DFT results

Crystal  Symmetry  System  Method  Remark  Result
ordered AlP0.4As0.6  No. 160  (11-20)-oriented surface, 7.9 Å thin film  PBEsol  -  IP 5.52 eV
SnGeSb4Te8  Cm  -  PBE+D3(BJ)  -  atomic volume 30.8 Å3/atom
Ta2WRu  No. 123  Mo replacing Ta (MoTa), 1 of 16 replaced  PET-OMAD-S (machine-learned potential)  -  ΔE_sub 0.80 eV
TiTaGe2  Amm2  -  LDA  -  DOS within ~0.2 eV of E_F 0.475 states/eV per atom; mean Fermi speed 5.685 10⁵ m/s; shear modulus (VRH average) 48.12 GPa; Hill-averaged Young's modulus 131.6 GPa; isotropic Poisson ratio (VRH) 0.367; v_L (polycrystal) 4.823 km s⁻¹
Ge4Si3C  No. 156  (11-20)-oriented surface, 5.6 Å thin film  PBEsol  -  surface energy σ 0.62 J/m²
ordered Ta0.5Nb0.5MoAl6  No. 47  neutral Al vacancy (VAl) (site 1 of 6), 32-atom host supercell, chemical potentials taken from the elemental phases  LAK  doubtful: it includes the strain energy of another functional's geometry  E_form -0.02 eV
MnCoAl2  No. 123  -  PET-OMat-S (machine-learned potential)  -  formation enthalpy -0.44 eV per atom
NaMnP  No. 129  -  PBE  -  total magnetic moment per atom 0.44 μB per atom
FeOCl  No. 59  -  r2SCAN  not the ground state  total magnetic moment per atom 1.67 μB per atom
SnPtSSe3  No. 156  Cl replacing Se (ClSe) (site 1 of 3), 1 of 12 replaced  PBE+D3(BJ)  -  lattice parameter along the a axis 3.766 Å; lattice parameter c 10.65 Å; average bond length at the dopant site (3 nearest neighbors) 2.556 Å; volume change per atom -0.109 %
TaS2  -  sheet  LDA  -  DOS within ~0.4 eV of E_F 0.461 states/eV per atom
Ca2AgSi  No. 38  (010)-oriented surface, 5.9 Å thin film  PBE  -  mean nearest-neighbour distance 2.854 Å; slab thickness between the outermost nuclei 3.776 Å; separation of the closest pair of atoms 2.633 Å
SeS  No. 3  -  PBE+D3(BJ)  -  direction-averaged hole mass m_h (harmonic mean) 0.559 m₀
InAuNiSn  No. 156  (11-20)-oriented surface, 6.2 Å thin film  r2SCAN  -  work function φ 4.53 eV
CoSi2  -  (110) slab, t ≈ 10 Å, outermost Co atoms replaced with Ni  PBEsol  doubtful  highest spin magnetic moment among all atomic sites 0.222 μB
TaIrTe4  -  isolated sheet  HSE06  -  IP 4.62 eV